First-principles data

We ran RS-DDH on Zn2CdTe3 [No. 36] and found that its calculated smallest direct gap is 1.904 eV.

We ran DFT (PBEsol) on AgSnCl3 [P1] and found that its calculated smallest direct gap is 3.018 eV.

We ran HSE06 hybrid DFT on Fr2NaLiS2 [No. 115] and found that its calculated smallest direct gap is 3.134 eV and its hole mass (harmonic mean over directions) is 1.236 m_e.

We ran HSE06 hybrid DFT on ZrTi2Pt3Si3 [P3m1] (+1% biaxial strain in the (0001) plane) and found that its calculated smallest direct gap is 2.233 eV, its hole mass (harmonic mean over directions) is 0.599 m_e, its energy relative to the unstrained cell is 3.398 meV/atom and its mean in-plane stress, positive in tension is 3.268 GPa.

When InGaAl4As4P2 [No. 8] (fixed InGaAl4Sb4P2 cell) is calculated with B3PW91, the calculated smallest direct gap is 1.313 eV and the median energy of the optical transitions is 4.737 eV.

We ran HSE06 hybrid DFT on Pb4CdS4Te [No. 87] (+1% strain along the [100] axis, no transverse cell relaxation) and found that its calculated smallest direct gap is 1.542 eV, its energy relative to the unstrained cell is 0.626 meV/atom and its uniaxial stress, positive in tension is 0.830 GPa.

We ran DFT-LDA on LaNaSeSO8 [No. 156] (fixed LaAgSeSO8 cell) and found that its calculated smallest direct gap is 3.699 eV.

We ran TPSSh on AgC2N3 [Cmcm] (-1% uniaxial strain along [001]) and found that its calculated smallest direct gap is 4.146 eV.